Computed values

Calculations on a Pt atom occupying a Mg lattice site in magnesium monoxide (MgO) (spin state with total moment 1 μB for defect charge +1 and 2 μB for defect charge 0) with HSE (remark: a lower electronic state was found; such values missed their lab check) yield a 0 K emission peak width (FWHM) for capture of a CBM electron by the +1 charge state of 0.85 eV. With DD-r2SCAN, we obtain for a N atom occupying an O lattice site in polar orthorhombic hafnium dioxide (#29) (at the O site with 4 Hf neighbors (average distance 2.18 Å), spin moment 1 μB in the 0 charge state and 0 μB in the -1 charge state, with the 0 charge state in a metastable structure) (remark: such values missed their lab check) a 0 K emission peak width (FWHM) for capture of a CBM electron by the 0 charge state of 0.54 eV and a PL FWHM (0 K, hole capture, initial charge -1) of 0.49 eV.